Relaxed structures from a DFT study of interstitial Ni at the Ga core of the perfect 60° dislocation in GaP (F-43m)

They can include metastable forms and reference structures, such as a clean host or a free molecule. Learned potentials proposed many of the starting structures, and made any amorphous part.

The defect in the dipole's cell (Ga288NiP288, charge -1, net moment 1 μB), relaxed in r2SCAN:
577
Lattice="18.2202 -18.9769 -0.8794 21.7806 18.9769 0.4988 0 0 15.4207" pbc="T T T"
P 23.78 -0.413 -0.215
P 22.083 -3.565 -0.001
Ga 17.603 -2.765 -0.016
Ga 24.291 -2.748 0
Ni 30.24 -1.008 0.018
P 20.054 -6.721 0.143
Ga 22.269 -5.929 0.122
P 15.457 -3.608 0.067
P 29.07 -2.989 0.101
P 19.868 -16.204 0.188
Ga 15.528 -15.404 0.24
Ga 22.155 -15.403 0.189
P 22.309 -13.027 0.216
Ga 24.582 -12.254 0.234
Ga 17.871 -12.244 0.242
P 17.902 -9.885 0.243
P 24.634 -9.851 0.211
Ga 20.117 -9.085 0.201
Ga 26.89 -9.013 0.248
P 26.906 -6.571 0.181
Ga 15.625 -5.956 0.201
Ga 29.168 -5.574 0.228
P 15.658 -13.05 0.3
P 10.66 -0.661 0.264
Ga 13.516 -9.13 0.357
P 13.462 -6.8 0.358
Ga 11.182 -2.931 0.381
P 11.322 -9.912 0.48
Ga 31.928 -2.596 0.473
Ga 9.104 -6.138 0.586
P 38.923 -0.416 0.628
Ga 34.694 0.459 0.616
P 6.884 -6.794 0.693
P 9.095 -3.848 0.704
P 32.436 -0.289 0.731
Ga 4.99 -2.75 0.841
P 35.094 2.784 0.801
Ga 33.105 6.75 0.923
P 5.53 -0.429 1.034
Ga 7.876 0.303 1.043
Ga 1.197 0.425 1.007
Ga 30.865 3.775 0.981
P 30.885 6.078 1.024
P 8.493 2.64 1.106
Ga 28.666 9.867 1.126
P 28.72 2.963 1.166
Ga 10.91 3.334 1.232
P 10.881 5.794 1.211
Ga 26.498 6.791 1.214
P 13.132 9.112 1.23
P 26.461 9.119 1.225
P 24.329 5.949 1.322
Ga 13.124 6.682 1.283
P 19.875 9.081 1.334
Ga 15.394 9.885 1.304
Ga 22.093 9.885 1.312
P 22.152 12.247 1.335
P 15.464 12.274 1.306
Ga 17.736 13.039 1.348
Ga 24.369 13.062 1.298
Ga 29.118 0.662 1.414
P 15.614 2.736 1.415
Ga 17.83 3.548 1.447
Ga 24.458 3.597 1.383
P 17.691 5.919 1.364
Ga 19.91 6.714 1.364
P 17.945 15.407 1.406
P 24.544 15.42 1.373
Ga 20.227 16.218 1.415
P 13.854 -0.508 1.498
P 22.302 2.757 1.47
Ga 16.001 0.376 1.597
P 20.496 -0.418 1.689
Ga 22.663 0.408 1.684
P 27.056 -0.285 1.759
P 18.737 -3.571 1.935
Ga 20.921 -2.765 1.901
P 25.514 -3.499 1.976
Ga 14.338 -2.809 1.976
Ga 27.728 -2.568 1.998
Ga 18.798 -15.403 2.124
Ga 21.197 -12.239 2.143
P 21.241 -9.869 2.13
Ga 23.481 -9.077 2.127
P 16.735 -6.744 2.129
P 23.439 -6.699 2.063
Ga 18.924 -5.931 2.063
Ga 25.673 -5.87 2.084
P 16.555 -16.227 2.156
P 18.957 -13.038 2.162
Ga 14.588 -12.249 2.242
P 28 -9.882 2.192
Ga 16.801 -9.097 2.176
P 30.267 -6.548 2.187
P 14.607 -9.908 2.27
Ga 12.366 -6.037 2.302
P 12.251 -3.716 2.287
Ga 10.222 -9.17 2.43
Ga 32.571 -5.881 2.351
P 32.784 -3.507 2.442
P 10.198 -6.863 2.487
Ga 35.11 -2.746 2.471
Ga 5.847 -5.975 2.644
P 35.616 -0.411 2.566
Ga 37.893 0.406 2.568
Ga 31.264 0.65 2.601
P 5.936 -3.635 2.743
Ga 8.145 -2.972 2.671
Ga 34.072 3.621 2.747
P 34.167 5.955 2.828
P 2.226 -0.399 2.929
P 31.873 2.923 2.863
P 8.764 -0.704 2.994
Ga 4.514 0.414 2.96
P 5.021 2.757 2.994
Ga 7.37 3.487 3.028
P 7.471 5.889 3.047
Ga 29.792 6.816 2.975
P 29.771 9.128 3.03
Ga 27.652 3.728 3.095
P 27.599 6.05 3.126
Ga 9.753 6.655 3.116
Ga 12.006 9.977 3.127
P 12.168 2.621 3.198
P 14.3 5.902 3.233
P 16.521 9.085 3.241
P 23.185 9.092 3.233
Ga 25.382 9.903 3.168
P 25.417 12.246 3.21
Ga 12.614 0.247 3.316
P 25.547 2.829 3.335
Ga 14.402 3.508 3.302
P 21.033 5.925 3.299
Ga 16.541 6.703 3.278
Ga 23.227 6.737 3.252
Ga 18.763 9.87 3.261
P 18.834 12.241 3.275
Ga 21.075 13.044 3.273
P 21.278 15.407 3.335
Ga 23.524 16.238 3.317
P 18.991 2.755 3.401
Ga 21.181 3.564 3.382
P 17.175 -0.421 3.573
Ga 19.348 0.399 3.578
Ga 25.938 0.512 3.618
P 23.811 -0.398 3.656
Ga 17.604 -2.763 3.842
P 15.457 -3.606 3.923
P 22.094 -3.557 3.859
Ga 24.303 -2.737 3.863
P 19.866 -16.206 4.044
Ga 22.152 -15.406 4.044
P 20.058 -6.719 3.998
P 26.877 -6.625 4.035
Ga 22.276 -5.924 3.976
P 29.147 -3.258 3.989
Ga 15.501 -15.42 4.092
P 22.304 -13.032 4.071
Ga 24.576 -12.264 4.089
Ga 17.864 -12.249 4.096
P 17.902 -9.888 4.098
P 24.623 -9.867 4.065
Ga 20.117 -9.084 4.056
Ga 26.876 -9.046 4.103
Ga 15.627 -5.954 4.056
Ga 29.13 -5.711 4.094
P 10.66 -0.66 4.119
P 15.649 -13.061 4.154
Ga 13.52 -9.125 4.212
P 13.463 -6.797 4.214
Ga 11.182 -2.93 4.236
P 11.325 -9.904 4.336
Ga 31.611 -2.61 4.311
Ga 9.105 -6.137 4.441
P 6.885 -6.794 4.548
P 38.922 -0.419 4.485
P 32.237 -0.298 4.505
Ga 34.551 0.422 4.485
P 9.095 -3.848 4.559
Ga 4.991 -2.752 4.697
P 35.059 2.755 4.651
Ga 30.898 3.797 4.819
Ga 33.113 6.759 4.776
P 5.532 -0.431 4.889
Ga 7.877 0.302 4.897
Ga 1.196 0.424 4.862
P 30.891 6.095 4.88
P 8.493 2.639 4.961
P 28.735 3.019 5.018
Ga 28.668 9.868 4.981
Ga 10.909 3.334 5.086
P 10.879 5.794 5.064
Ga 13.122 6.683 5.134
Ga 26.499 6.796 5.068
P 13.129 9.113 5.078
P 26.462 9.122 5.082
P 17.691 5.92 5.221
P 24.329 5.958 5.183
Ga 19.911 6.714 5.222
P 19.876 9.081 5.19
Ga 15.391 9.884 5.16
Ga 22.094 9.884 5.169
P 22.153 12.245 5.192
P 15.461 12.272 5.164
Ga 17.734 13.039 5.204
Ga 24.371 13.057 5.157
P 24.546 15.416 5.23
P 15.614 2.737 5.271
P 22.301 2.759 5.329
Ga 17.831 3.549 5.304
Ga 24.451 3.611 5.252
P 17.951 15.406 5.271
Ga 20.23 16.215 5.276
P 13.853 -0.507 5.354
P 20.502 -0.416 5.547
Ga 15.999 0.377 5.453
Ga 22.669 0.411 5.539
P 27.14 -0.324 5.57
P 18.74 -3.569 5.791
P 25.561 -3.497 5.823
Ga 14.336 -2.808 5.831
Ga 20.925 -2.763 5.758
Ga 29.067 0.864 5.774
P 23.442 -6.697 5.919
Ga 18.926 -5.929 5.918
Ga 25.679 -5.877 5.94
Ga 27.823 -2.634 5.864
P 16.544 -16.23 6.007
Ga 18.79 -15.405 5.976
P 18.953 -13.04 6.017
Ga 21.194 -12.24 5.998
P 21.241 -9.868 5.986
P 27.996 -9.898 6.049
Ga 16.803 -9.095 6.031
Ga 23.481 -9.078 5.982
P 16.737 -6.742 5.984
Ga 14.592 -12.246 6.097
P 14.609 -9.905 6.125
P 30.262 -6.592 6.053
P 12.249 -3.716 6.143
Ga 12.367 -6.035 6.158
Ga 32.556 -5.873 6.198
P 32.717 -3.489 6.242
Ga 10.224 -9.167 6.286
P 10.199 -6.861 6.343
Ga 35.068 -2.747 6.308
P 35.583 -0.413 6.403
Ga 37.871 0.403 6.411
Ga 5.848 -5.978 6.501
Ga 8.146 -2.974 6.527
Ga 31.356 0.672 6.49
P 5.937 -3.638 6.598
Ga 34.091 3.632 6.601
P 31.893 2.948 6.717
P 34.171 5.963 6.683
P 8.764 -0.705 6.849
P 2.23 -0.4 6.781
Ga 4.516 0.413 6.814
P 5.02 2.755 6.848
Ga 29.801 6.822 6.835
Ga 7.369 3.484 6.883
P 7.468 5.883 6.903
P 29.772 9.133 6.888
Ga 27.652 3.757 6.971
P 27.604 6.068 6.988
Ga 9.751 6.645 6.972
Ga 25.387 9.893 7.031
Ga 12.006 9.95 6.99
P 12.166 2.621 7.052
P 14.297 5.902 7.086
Ga 16.539 6.703 7.133
Ga 23.229 6.74 7.114
P 16.52 9.084 7.095
P 23.186 9.093 7.092
Ga 18.761 9.87 7.116
P 18.832 12.239 7.129
P 25.42 12.238 7.069
Ga 21.074 13.041 7.128
Ga 12.612 0.247 7.171
P 25.565 2.81 7.181
Ga 14.4 3.508 7.156
Ga 21.183 3.564 7.241
P 21.035 5.925 7.156
P 21.281 15.404 7.191
Ga 23.526 16.238 7.172
P 18.992 2.755 7.257
P 17.175 -0.42 7.427
Ga 19.349 0.4 7.433
P 23.841 -0.404 7.498
Ga 25.98 0.484 7.462
P 22.109 -3.556 7.709
Ga 17.6 -2.763 7.694
Ga 24.328 -2.746 7.712
Ga 22.277 -5.923 7.832
P 15.455 -3.606 7.777
P 19.863 -16.207 7.895
Ga 15.505 -15.42 7.949
Ga 22.15 -15.407 7.897
P 22.302 -13.033 7.925
Ga 24.574 -12.267 7.943
P 24.621 -9.869 7.921
Ga 20.118 -9.084 7.911
P 20.06 -6.717 7.853
P 26.876 -6.632 7.894
Ga 15.626 -5.954 7.911
P 29.161 -3.275 7.874
P 15.65 -13.06 8.01
Ga 17.865 -12.249 7.952
P 17.903 -9.887 7.954
Ga 26.875 -9.054 7.959
Ga 29.132 -5.734 7.954
P 10.659 -0.661 7.975
Ga 13.519 -9.126 8.068
P 13.463 -6.798 8.069
Ga 11.181 -2.931 8.092
P 11.324 -9.906 8.192
Ga 31.63 -2.631 8.168
Ga 9.104 -6.139 8.298
P 38.92 -0.42 8.323
Ga 34.577 0.42 8.347
P 6.884 -6.798 8.406
P 9.094 -3.849 8.416
P 32.27 -0.314 8.376
P 35.064 2.756 8.508
Ga 4.995 -2.752 8.55
Ga 33.113 6.757 8.633
P 5.534 -0.431 8.743
Ga 1.195 0.423 8.709
Ga 30.901 3.791 8.682
P 30.892 6.09 8.74
Ga 7.878 0.301 8.753
P 8.493 2.637 8.816
Ga 28.668 9.863 8.842
P 28.744 2.993 8.882
Ga 10.909 3.331 8.942
P 10.879 5.789 8.921
Ga 26.511 6.77 8.95
P 13.129 9.102 8.94
P 26.467 9.103 8.948
P 24.335 5.948 9.037
Ga 13.123 6.676 8.993
P 19.875 9.08 9.044
Ga 15.388 9.885 9.012
Ga 22.092 9.884 9.025
P 22.154 12.245 9.046
P 15.454 12.276 9.011
Ga 24.371 13.06 9.008
P 15.611 2.737 9.125
Ga 24.47 3.599 9.109
P 17.689 5.919 9.074
Ga 19.909 6.714 9.076
Ga 17.727 13.038 9.055
P 17.928 15.405 9.108
P 24.55 15.417 9.082
Ga 20.217 16.215 9.121
P 13.851 -0.508 9.209
P 22.314 2.756 9.182
Ga 17.828 3.548 9.158
Ga 15.996 0.376 9.307
P 20.511 -0.415 9.392
P 27.15 -0.329 9.441
Ga 22.684 0.407 9.387
P 18.738 -3.569 9.64
Ga 20.923 -2.764 9.603
P 25.561 -3.499 9.683
Ga 14.335 -2.809 9.686
Ga 27.824 -2.64 9.738
Ga 29.084 0.846 9.69
Ga 18.796 -15.403 9.831
P 21.241 -9.868 9.841
Ga 23.481 -9.079 9.839
P 16.736 -6.743 9.839
P 23.442 -6.698 9.775
Ga 18.925 -5.929 9.772
Ga 25.679 -5.879 9.799
P 16.552 -16.229 9.862
P 18.956 -13.039 9.872
Ga 21.195 -12.24 9.853
P 27.996 -9.899 9.906
Ga 16.803 -9.095 9.886
P 30.263 -6.595 9.916
Ga 14.593 -12.246 9.953
P 14.609 -9.906 9.981
Ga 12.365 -6.039 10.013
P 12.249 -3.718 9.998
Ga 10.221 -9.173 10.143
Ga 32.558 -5.878 10.053
P 32.72 -3.496 10.108
P 10.197 -6.866 10.199
Ga 35.076 -2.754 10.162
P 35.626 -0.424 10.245
Ga 37.9 0.403 10.258
Ga 31.386 0.678 10.347
Ga 5.847 -5.976 10.356
Ga 8.145 -2.973 10.383
P 5.936 -3.636 10.455
Ga 34.096 3.635 10.458
P 34.172 5.963 10.541
P 2.229 -0.399 10.631
P 31.899 2.95 10.581
P 8.763 -0.704 10.706
Ga 4.515 0.414 10.666
P 5.02 2.755 10.702
Ga 7.369 3.483 10.738
Ga 29.799 6.807 10.699
P 29.771 9.12 10.747
P 7.468 5.883 10.758
Ga 9.751 6.645 10.828
Ga 12.006 9.948 10.848
P 12.166 2.62 10.909
Ga 27.703 3.672 10.906
P 14.297 5.902 10.945
P 27.621 6.006 10.864
P 16.52 9.083 10.947
P 23.185 9.089 10.945
Ga 25.381 9.903 10.879
P 25.417 12.245 10.921
Ga 12.612 0.247 11.028
P 25.571 2.808 11.045
Ga 14.4 3.508 11.014
P 21.033 5.923 11.008
Ga 16.539 6.702 10.987
Ga 23.227 6.733 10.967
Ga 18.761 9.869 10.969
P 18.833 12.239 10.978
Ga 21.074 13.042 10.979
P 21.283 15.405 11.033
Ga 23.527 16.239 11.021
P 18.992 2.753 11.108
Ga 21.183 3.561 11.091
P 17.175 -0.423 11.278
P 23.833 -0.405 11.349
Ga 19.349 0.397 11.28
Ga 25.972 0.491 11.329
Ga 17.602 -2.765 11.548
P 15.455 -3.608 11.631
P 22.087 -3.56 11.555
Ga 24.296 -2.75 11.556
P 19.868 -16.205 11.75
P 20.056 -6.72 11.707
Ga 22.273 -5.926 11.686
P 29.141 -3.264 11.747
Ga 15.514 -15.417 11.805
Ga 22.153 -15.406 11.752
P 22.304 -13.032 11.78
Ga 24.576 -12.265 11.798
Ga 17.867 -12.249 11.808
P 17.902 -9.888 11.809
P 24.622 -9.868 11.777
Ga 20.117 -9.085 11.767
Ga 26.876 -9.049 11.815
P 26.876 -6.628 11.753
Ga 15.624 -5.957 11.766
Ga 29.129 -5.717 11.81
P 10.659 -0.661 11.831
P 15.653 -13.059 11.865
Ga 13.513 -9.133 11.923
P 13.46 -6.803 11.924
Ga 11.182 -2.931 11.947
P 11.318 -9.919 12.048
Ga 31.626 -2.634 12.038
Ga 9.104 -6.138 12.153
P 38.935 -0.419 12.177
P 32.352 -0.337 12.184
Ga 34.641 0.42 12.18
P 6.884 -6.795 12.26
P 9.095 -3.849 12.271
Ga 4.989 -2.75 12.406
P 35.075 2.759 12.362
Ga 33.1 6.74 12.491
P 5.529 -0.429 12.599
Ga 7.875 0.303 12.609
Ga 1.204 0.424 12.564
Ga 30.866 3.745 12.55
P 30.88 6.053 12.602
P 8.492 2.639 12.672
Ga 28.666 9.866 12.693
P 28.78 2.796 12.819
Ga 10.909 3.333 12.799
P 10.879 5.793 12.778
Ga 26.499 6.79 12.781
P 13.129 9.112 12.801
P 26.461 9.117 12.789
P 17.69 5.919 12.929
P 24.331 5.944 12.889
Ga 13.122 6.682 12.851
Ga 19.909 6.713 12.93
P 19.874 9.081 12.898
Ga 15.393 9.881 12.865
Ga 22.092 9.885 12.877
P 22.151 12.247 12.9
P 15.466 12.268 12.859
Ga 17.737 13.035 12.907
Ga 24.368 13.062 12.864
P 17.96 15.401 12.949
P 24.543 15.42 12.938
P 15.613 2.736 12.98
P 22.303 2.755 13.033
Ga 17.83 3.547 13.012
Ga 24.462 3.59 12.97
Ga 20.237 16.216 12.969
P 13.854 -0.509 13.064
P 20.498 -0.419 13.243
Ga 16.001 0.375 13.161
Ga 22.666 0.405 13.233
P 27.089 -0.324 13.295
P 18.737 -3.572 13.497
P 25.494 -3.512 13.517
Ga 14.338 -2.81 13.541
Ga 20.921 -2.766 13.46
P 23.434 -6.704 13.631
Ga 18.923 -5.932 13.627
Ga 27.711 -2.615 13.562
P 16.56 -16.226 13.718
Ga 18.802 -15.403 13.687
P 18.958 -13.039 13.728
Ga 21.197 -12.24 13.709
P 21.24 -9.87 13.697
Ga 16.8 -9.097 13.741
Ga 23.479 -9.08 13.694
P 16.734 -6.745 13.694
Ga 25.666 -5.879 13.654
Ga 14.591 -12.25 13.807
P 14.606 -9.909 13.836
P 28 -9.883 13.763
P 30.274 -6.553 13.774
Ga 12.365 -6.038 13.868
Ga 32.584 -5.888 13.903
P 12.25 -3.718 13.853
P 32.801 -3.516 13.927
Ga 29.1 0.6 13.891
Ga 10.22 -9.172 13.997
Ga 35.128 -2.756 14.002
P 10.198 -6.865 14.053
P 35.651 -0.422 14.1
Ga 37.916 0.405 14.115
Ga 5.846 -5.975 14.21
Ga 8.145 -2.972 14.238
Ga 31.579 0.628 14.162
P 5.935 -3.635 14.309
Ga 34.096 3.625 14.314
P 31.895 2.926 14.442
P 34.168 5.955 14.395
P 2.225 -0.397 14.492
Ga 4.513 0.415 14.525
Ga 29.788 6.812 14.545
P 8.763 -0.704 14.561
P 5.021 2.758 14.559
Ga 7.37 3.487 14.594
P 7.471 5.889 14.614
P 29.77 9.125 14.597
Ga 27.673 3.73 14.675
P 27.596 6.049 14.689
Ga 9.753 6.654 14.685
Ga 25.381 9.901 14.733
Ga 12.007 9.973 14.71
P 12.167 2.621 14.764
P 14.299 5.902 14.8
Ga 16.541 6.703 14.843
Ga 23.227 6.736 14.817
P 16.521 9.085 14.804
P 23.184 9.091 14.798
Ga 18.762 9.871 14.826
P 18.833 12.242 14.838
P 25.416 12.245 14.775
Ga 21.073 13.045 14.837
Ga 12.614 0.247 14.882
P 25.568 2.795 14.894
Ga 14.402 3.507 14.868
Ga 21.18 3.56 14.946
P 21.033 5.923 14.863
P 21.277 15.408 14.896
Ga 23.523 16.241 14.881
P 18.99 2.753 14.964
P 17.177 -0.423 15.135
Ga 19.351 0.397 15.138
Ga 25.917 0.449 15.188
